crystal	case	functional	minimum H–Cu interatomic distance in charge state +1 [Å]	off-center displacement of H (charge state +1) [Å]	minimum H–Cu interatomic distance in charge state 0 [Å]	off-center displacement of H (charge state 0) [Å]	minimum H–Cu interatomic distance in charge state -1 [Å]	off-center displacement of H (charge state -1) [Å]
cuprite (copper(I) oxide)	H replacing O	HSE06	1.64	0.00	1.71	1.26	1.79	1.48